DFT results

compound	system	method	remark	²⁷Al quadrupolar coupling constant [MHz]	η	∫(ρ↑ − ρ↓) dV over the atom's Voronoi cell [electrons]	s-orbital spin population in the atom's PAW sphere [electrons]	net p-electron spin within the atom's projector augmented-wave sphere [electrons]	d-projected spin magnetization within the atom's PAW sphere [electrons]
w-aluminum nitride	N-site Sb, charge +3, spin 3/2, about C3v symmetry, nucleus: Al with 3 N at 1.82 to 1.83 Å and 1 Sb at 2.55 Å, 2.55 Å from the atom with the most spin, mean of 3 alike	HSE06	the ground state is unsure	22.4	0.01	0.120	-0.001	0.022	0.018